Calculated properties

r²SCAN gives Tl2U3O8(TeO3)2 (P-1) a principal component of the electric field gradient at the thallium site of 3.36 ×10²¹ V/m², a quadrupole asymmetry parameter for thallium of 0.87, a principal component of the electric field gradient at the tellurium site of -49.5 ×10²¹ V/m² and a quadrupole asymmetry parameter for tellurium of 0.24.

r²SCAN gives BaGaAl (P4/nmm) a principal component of the electric field gradient at the barium site of 3.96 ×10²¹ V/m², a quadrupole asymmetry parameter for barium of 0.00, a magnitude of the Ba quadrupole coupling constant of 22.6 MHz, a highest pure quadrupole resonance frequency of barium of 11.3 MHz, a principal component of the electric field gradient at the gallium site of -0.23 ×10²¹ V/m² and a quadrupole asymmetry parameter for gallium of 0.00.

r²SCAN gives tetragonal Cs₂AgF₆ (#139) a principal component of the electric field gradient at the cesium site of -0.46 ×10²¹ V/m², a quadrupole asymmetry parameter for cesium of 0.01, a magnitude of the Cs quadrupole coupling constant of 0.038 MHz, a highest pure quadrupole resonance frequency of cesium of 0.008 MHz, a principal component of the electric field gradient at the silver site of 19.1 ×10²¹ V/m² and a quadrupole asymmetry parameter for silver of 0.00.

r2SCAN+rVV10 predicts that InSn2Sb3 (I4/mmm) has a principal component of the electric field gradient at the indium site of 0.21 ×10²¹ V/m², a quadrupole asymmetry parameter for indium of 0.00, a magnitude of the In quadrupole coupling constant of 3.89 MHz and a highest pure quadrupole resonance frequency of indium of 0.648 MHz.

r²SCAN gives tetragonal Mn₃AsN (#140) a principal component of the electric field gradient at the arsenic site of 1.94 ×10²¹ V/m², a quadrupole asymmetry parameter for arsenic of 0.73, a magnitude of the As quadrupole coupling constant of 14.6 MHz, a highest pure quadrupole resonance frequency of arsenic of 7.92 MHz, a principal component of the electric field gradient at the nitrogen site of 0.63 ×10²¹ V/m² and a quadrupole asymmetry parameter for nitrogen of 0.46.

r²SCAN gives tetragonal CuAuAl₂Se₄ (#121) a principal component of the electric field gradient at the copper site of -2.39 ×10²¹ V/m², a quadrupole asymmetry parameter for copper of 0.00, a magnitude of the Cu quadrupole coupling constant of 12.7 MHz, a highest pure quadrupole resonance frequency of copper of 6.37 MHz, a principal component of the electric field gradient at the aluminum site of 0.82 ×10²¹ V/m² and a quadrupole asymmetry parameter for aluminum of 0.00.

r²SCAN gives SrNb(PO4)2 (C2/m) a principal component of the electric field gradient at the strontium site of -7.06 ×10²¹ V/m², a quadrupole asymmetry parameter for strontium of 0.57, a magnitude of the Sr quadrupole coupling constant of 52.1 MHz, a highest pure quadrupole resonance frequency of strontium of 8.45 MHz, a principal component of the electric field gradient at the niobium site of -9.50 ×10²¹ V/m² and a quadrupole asymmetry parameter for niobium of 0.53.

r²SCAN gives orthorhombic TaPdB (#63) a principal component of the electric field gradient at the tantalum site of -5.08 ×10²¹ V/m², a quadrupole asymmetry parameter for tantalum of 0.29, a magnitude of the Ta quadrupole coupling constant of 389 MHz, a highest pure quadrupole resonance frequency of tantalum of 82.7 MHz, a principal component of the electric field gradient at the palladium site of 1.24 ×10²¹ V/m² and a quadrupole asymmetry parameter for palladium of 0.97.